{"formula": "bare monoclinic HfO2(001)", "case": "etch step CF3I(g) → CF3 (on 1 O) + I (on 2 Hf) (CF3I breaking its C-I bond), 1.06 nm² cell", "xc": "rev-vdW-DF2//r²SCAN+rVV10", "remark": "not checked against measurements; the surface is metastable, as it has a lower form", "adsorption energy before reaction (negative if bound) [eV]": -0.59, "reaction energy (from the separated reactants to the product) [eV]": -2.56}
{"formula": "dimer-reconstructed Si(100)-(2×1) surface with each dimer atom capped by one H", "case": "etch step (*Si)2(*SiH)SiH + Br2(g) → (*Si)2(*SiH)SiBr + HBr(g) (Br2 replacing H), surface unit cell of 1.18 nm²", "xc": "r²SCAN+rVV10", "remark": "not checked against measurements", "adsorption energy before reaction (negative if bound) [eV]": -0.36}
{"formula": "α-cristobalite SiO2(101) with 4.9 single Si-OH groups per nm²", "case": "reaction O-SiMe3* + SiH2(NEt2)2 → O-SiH2(NEt2)* + SiMe3(NEt2) (inhibitor's displacement; following O-H* + SiMe3(NMe2) → O-SiMe3* + HNMe2; the grafted Si is bonded to one O of the surface), surface cell area 1.63 nm²", "xc": "RPBE//r²SCAN+rVV10", "remark": "not checked against measurements", "adsorption energy before reaction (negative if bound) [eV]": 0.49, "reaction energy (from the separated reactants to the separated products) [eV]": 0.19, "reaction energy (from the separated reactants to the adsorbed products, before desorption) [eV]": 0.54, "desorption energy of the gaseous product [eV]": -0.34}
{"formula": "clean Si0.5Ge0.5(001) surface with (2×1) periodicity", "case": "reaction SiH3CH3(g) → SiH2CH3* + H* (dissociative adsorption) at the two atoms of one dimer (bare Si and bare Si), surface cell area 2.46 nm²", "xc": "RPBE//r²SCAN+rVV10", "remark": "not checked against measurements; one random arrangement of the alloy", "adsorption energy before reaction (negative if bound) [eV]": 0.03, "reaction energy (from the separated reactants to the product) [eV]": -1.55}
{"formula": "hydroxylated monoclinic ZrO2(001), with 7.5 bridging OH per nm²", "case": "reaction O-Hf(NMe2)3* + H2O → O-Hf(NMe2)2(OH)* + HNMe2 (co-reactant's ligand exchange; following O-H* + Hf(NMe2)4 → O-Hf(NMe2)3* + HNMe2; the grafted Hf is bonded to two O and one OH of the surface), 1.07 nm² cell", "xc": "ωB97M-V//r²SCAN+rVV10", "remark": "not checked against measurements", "adsorption energy before reaction (negative if bound) [eV]": -0.98, "reaction energy (from the separated reactants to the separated products) [eV]": -0.27, "reaction energy (from the separated reactants to the separated products, at the best site found) [eV]": -0.91, "reaction energy (from the separated reactants to the adsorbed products, before desorption) [eV]": -1.14, "desorption energy of the gaseous product [eV]": 0.87}
{"formula": "β-Si3N4(0001) with surface densities of 6.0 NH2/nm² and 6.0 NH/nm²", "case": "etch step (*N)2(*NH)SiF + MeOH(g) → (*N)2SiF(OCH3)···*NH2 (MeOH adding across the Si-N back bond (to *NH)), surface unit cell of 1.50 nm²", "xc": "ωB97M-V//r²SCAN+rVV10 with a CCSD(T) cluster correction", "remark": "not checked against measurements", "adsorption energy before reaction (negative if bound) [eV]": -0.47, "reaction energy (from the separated reactants to the product) [eV]": 0.68}
{"formula": "clean GaAs(001)-c(4×4)β", "case": "reaction Al(CH3)3(g) → Al(CH3)2* + CH3* (dissociative adsorption) at the two atoms of one dimer (bare As and bare As), the dimer is the middle one of its block, 1.28 nm² cell", "xc": "r²SCAN+rVV10", "remark": "not checked against measurements", "adsorption energy before reaction (negative if bound) [eV]": -0.64, "reaction energy (from the separated reactants to the product) [eV]": -1.13}
{"formula": "clean Ge(001)-2x1", "case": "reaction SiH3Cl(g) → SiH2Cl* + H* (dissociative adsorption) at the two atoms of one dimer (bare Ge and bare Ge), surface cell area 2.56 nm²", "xc": "RPBE//r²SCAN+rVV10", "remark": "not checked against measurements", "adsorption energy before reaction (negative if bound) [eV]": 0.07, "reaction energy (from the separated reactants to the product) [eV]": -0.81}
{"formula": "fluorinated α-Al2O3(0001), with 15.3 F per nm²", "case": "ligand transfer F* + AlCl(CH3)2 → Cl* + AlF(CH3)2, which hands Cl to a top Al atom (originally bonded to 3 O and 3 F; already with 1 Cl in place of as many F), 1.37 nm² cell", "xc": "rev-vdW-DF2//r²SCAN+rVV10", "remark": "not checked against measurements", "adsorption energy before reaction (negative if bound) [eV]": -0.35, "reaction energy (from the separated reactants to the separated products, in the surface's lowest form found) [eV]": 1.03}
{"formula": "hydrogen-terminated AlN(0001) surface", "case": "reaction GaH(g) + H* → GaH2* (insertion in a surface bond) at a surface Al atom, θ(H) = 3/4, in-plane cell area 1.00 nm²", "xc": "HSE06-D3(BJ)//r²SCAN+rVV10", "remark": "not checked against measurements", "adsorption energy before reaction (negative if bound) [eV]": -2.97, "reaction energy (from the separated reactants to the product) [eV]": -2.96}
{"formula": "Si0.75Ge0.25(001)-2×1 with Cl surface coverage, in-plane lattice constant fixed to that of Si (ε = −1.0%)", "case": "reaction SiCl2(g) + Cl* → SiCl3* (insertion in a surface bond) at a surface Si atom, surface cell area 2.36 nm²", "xc": "rev-vdW-DF2//r²SCAN+rVV10", "remark": "not checked against measurements; one random arrangement of the alloy", "adsorption energy before reaction (negative if bound) [eV]": -0.24, "reaction energy (from the separated reactants to the product) [eV]": -1.36}
{"formula": "OH-covered amorphous InGaZnO4 (6.9 nm⁻²)", "case": "etch step HF(g) → F (on 1 In) + H (on 1 O) (HF splitting its H-F bond, starting over In and O), surface unit cell of 1.16 nm²", "xc": "rev-vdW-DF2//r²SCAN+rVV10", "remark": "not checked against measurements; one patch of a glass that a learned potential made; the surface is metastable, as it has a lower form", "adsorption energy before reaction (negative if bound) [eV]": -0.57, "reaction energy (from the separated reactants to the product) [eV]": -0.73}